{"formula": "LaPdMnGe₂", "sg": "I-4m2, tetragonal", "case": "+2% biaxial strain in the (110) plane, other dimensions held", "xc": "SevenNet-0 (machine-learned potential)", "lowest optical phonon at the zone centre (negative if imaginary) [cm⁻¹]": 57.34}
{"formula": "AgCuHgPbTe₄", "sg": "I-4, tetragonal", "case": "on the lattice of AgCuHgGeTe4", "xc": "r²SCAN", "lowest optical phonon at the zone centre (negative if imaginary) [cm⁻¹]": 13.98}
{"formula": "CsAuS", "sg": "Cmcm", "xc": "r²SCAN", "lowest optical phonon at the zone centre (negative if imaginary) [cm⁻¹]": 26.41, "mean lattice thermal conductivity at 300 K [W/(m K)]": 0.793, "mean lattice thermal conductivity at 300 K with a single isotope of each element [W/(m K)]": 0.795}
{"formula": "Hf2TaSe4Te2", "sg": "C2/m", "xc": "r²SCAN+D3(BJ)", "lowest optical phonon at the zone centre (negative if imaginary) [cm⁻¹]": 56.00}
{"formula": "Mg2Zn2S3Te", "sg": "R3m", "case": "+1.5% biaxial strain in the (0001) plane", "xc": "BLYP", "lowest optical phonon at the zone centre (negative if imaginary) [cm⁻¹]": 27.70}
{"formula": "moncheite (platinum ditelluride)", "xc": "SevenNet-0 (machine-learned potential)", "lowest optical phonon at the zone centre (negative if imaginary) [cm⁻¹]": 75.27}
{"formula": "SnGe4C", "sg": "I-4m2", "case": "at 1 GPa", "xc": "r²SCAN", "lowest optical phonon at the zone centre (negative if imaginary) [cm⁻¹]": 56.96}
{"formula": "As₂SSe₂", "sg": "R-3m, rhombohedral", "case": "+3% biaxial strain in the (0001) plane", "xc": "rVV10", "lowest optical phonon at the zone centre (negative if imaginary) [cm⁻¹]": -68.42}
{"formula": "Na₂SnTeO₆", "sg": "R3, rhombohedral", "case": "-2% uniaxial strain along [0001]", "xc": "PBEsol", "lowest optical phonon at the zone centre (negative if imaginary) [cm⁻¹]": 140.7, "mean electronic relative permittivity": 3.386, "long-wavelength refractive index (mean over directions)": 1.840, "birefringence (extraordinary less ordinary index)": -0.229}
{"formula": "CsNaSeF₆", "sg": "P312, trigonal", "case": "+2% biaxial strain in the (0001) plane", "xc": "PBEsol", "lowest optical phonon at the zone centre (negative if imaginary) [cm⁻¹]": 48.19, "mean electronic relative permittivity": 2.127, "long-wavelength refractive index (mean over directions)": 1.458, "birefringence (extraordinary less ordinary index)": -0.008}
{"formula": "Ag₂CdSnSTe₃", "sg": "Cm, monoclinic", "case": "-3% uniaxial strain along [010], other dimensions held", "xc": "r²SCAN", "lowest optical phonon at the zone centre (negative if imaginary) [cm⁻¹]": 24.49}
{"formula": "Li₂HgSe", "sg": "Fm-3m, cubic", "xc": "PET-MAD-S 1.6 (machine-learned potential)", "lowest optical phonon at the zone centre (negative if imaginary) [cm⁻¹]": -66.03}
{"formula": "CuGaSTe", "sg": "I212121", "xc": "PET-OMAD-S (machine-learned potential)", "lowest optical phonon at the zone centre (negative if imaginary) [cm⁻¹]": 52.05}
{"formula": "FeCo₄", "sg": "R-3m, rhombohedral", "case": "on the lattice of IrCo4", "xc": "r²SCAN", "lowest optical phonon at the zone centre (negative if imaginary) [cm⁻¹]": 46.53}
{"formula": "half-Heusler LiZnAs", "sg": "F-43m", "xc": "AM05", "lowest optical phonon at the zone centre (negative if imaginary) [cm⁻¹]": 199.8}
{"formula": "LiS₈", "sg": "P-1, triclinic", "case": "at 3 GPa", "xc": "rVV10", "lowest optical phonon at the zone centre (negative if imaginary) [cm⁻¹]": 46.96}
{"formula": "AlAs (aluminum arsenide)", "sg": "P4₂/mnm, tetragonal", "xc": "r²SCAN", "lowest optical phonon at the zone centre (negative if imaginary) [cm⁻¹]": 31.96}
{"formula": "Pt₇Ni₂", "sg": "P-31m, trigonal", "case": "+1.6% biaxial strain in the (11-20) plane", "xc": "SevenNet-0 (machine-learned potential)", "lowest optical phonon at the zone centre (negative if imaginary) [cm⁻¹]": 39.54}
{"formula": "In₂Ga₂As₃Sb", "sg": "P3m1, trigonal", "case": "-1.6% uniaxial strain along [1-100]", "xc": "r²SCAN", "lowest optical phonon at the zone centre (negative if imaginary) [cm⁻¹]": 30.14}
{"formula": "r-BN", "sg": "R3m", "case": "+1.5% uniaxial strain along [11-20]", "xc": "r²SCAN+rVV10", "lowest optical phonon at the zone centre (negative if imaginary) [cm⁻¹]": 763.8}
{"formula": "MgScIrCu", "sg": "F-43m, cubic", "xc": "PBEsol", "lowest optical phonon at the zone centre (negative if imaginary) [cm⁻¹]": 112.5, "electron-phonon coupling constant λ": 0.353, "electrons' mean free path at 300 K [nm]": 7.631}
{"formula": "Be₂GeSiP₄", "sg": "I-4, tetragonal", "xc": "PBEsol", "lowest optical phonon at the zone centre (negative if imaginary) [cm⁻¹]": 153.1}
{"formula": "InAl₂BSb₄", "sg": "Amm2, orthorhombic", "xc": "PBEsol", "lowest optical phonon at the zone centre (negative if imaginary) [cm⁻¹]": 21.70}
{"formula": "MgZn₂SSe₂", "sg": "I-4m2, tetragonal", "case": "+2% biaxial strain in the (100) plane", "xc": "PBEsol", "lowest optical phonon at the zone centre (negative if imaginary) [cm⁻¹]": 62.49, "mean lattice thermal conductivity at 300 K [W/(m K)]": 11.30, "lattice thermal conductivity across the c axis at 300 K [W/(m K)]": 12.97, "mean lattice thermal conductivity at 300 K with a single isotope of each element [W/(m K)]": 11.76}